Computed values

[DFT-r2SCAN] Co₀.₄₅Fe₀.₂₁B₀.₃₄ metallic glass (remark: a learned potential made the glass): mass density = 7.63 g cm⁻³
[r2SCAN+rVV10] a-Zn₀.₇Sn₀.₁₈In₀.₁₂O₁.₂₄ (remark: a learned potential made the glass): mass density = 6.074 g cm⁻³, Young's modulus of elasticity = 104.980 GPa, average cation CN = 4.687, average bond length = 2.034 Å, E_form = -1.635 eV per atom
[DFT-r2SCAN] Ni₀.₅₂Hf₀.₃₅Al₀.₁₃ metallic glass (remark: a learned potential made the glass; some cells are partly ordered): mass density = 10.8 g cm⁻³
[r2SCAN+rVV10] a-W₀.₄Pb₀.₃₆Te₀.₂₄O₂.₀₄ (remark: a learned potential made the glass): mass density = 7.09 g cm⁻³